O12 S2 Sc2 Se1 in #7 by r2SCAN+rVV10 => shear modulus 30 GPa, Young's modulus 71 GPa